First-principles data

PBEsol predicts that the (110) ordered Cd0.75Zn0.25Te surface (Pmc21) (film thickness 8.6 Å) has an ionization potential of 5.34 eV. PBEsol predicts that the (010) In3SbS6 surface (P21/m) (film thickness 7.7 Å) has an ionization potential of 6.19 eV. HSE06 predicts that the (100) surface of Cu2InAlTe4 (I-42m) (12.2 Å film) has an ionization potential of 4.97 eV. HISS gives the (110) surface of BaScAgS2Se (Cmcm) (7.7 Å film) an ionization potential of 5.34 eV. BEEF-vdW gives the (101) surface of Rb2PoCl6 (I4/m) (11.9 Å film) an ionization potential of 7.14 eV. rMS-RPBEl predicts that a two-dimensional (2D) nanosheet of GeRhTe3 (R-3) (2-layer-thick film) has an ionization potential of 4.72 eV. EV93 gives a neutral Pt vacancy in a sheet of MnPt3O8 (36-atom cell) (remark: not the ground state) an ionization potential of 6.80 eV. HSE06 predicts that a slab cut parallel to the (0001) plane of Mg3Bi2 (thickness t ≈ 14 Å) has an ionization potential of 5.37 eV. r2SCAN+D3(BJ)-ATM gives the (010) P4N6O surface (Pnnm) (film thickness 6.9 Å) an ionization potential of 6.85 eV. HISS gives a two-dimensional (2D) nanosheet of Pt4S2Se3Te3 (Cm) (1-layer) (remark: doubtful: this k-mesh is coarse for a metal) an ionization potential of 4.77 eV. r2SCAN+D4 predicts that the neutral Si vacancy in a sheet of AlPSiS (48-site supercell) (remark: doubtful) has an ionization potential of 5.97 eV. MS-B86bl predicts that a two-dimensional (2D) nanosheet of TlAu3O6 (C2/m) (1-layer) has an ionization potential of 6.37 eV. BEEF-vdW predicts that a sheet of Ga6Te4SeS (remark: doubtful) has an ionization potential of 5.59 eV. HSE06+D3(BJ) gives a two-dimensional (2D) nanosheet of ordered WS1.5Te0.5 (C2/m) (3-layer-thick film) (remark: doubtful) an ionization potential of 5.61 eV. r2SCAN predicts that the (11-20) In4PAsSb2 surface (P3m1) (film thickness 11.0 Å) has an ionization potential of 4.96 eV. PBEsol gives a neutral Hf antisite on the Sn site in a sheet of Hf2SnSe6 (36-site supercell) an ionization potential of 5.68 eV.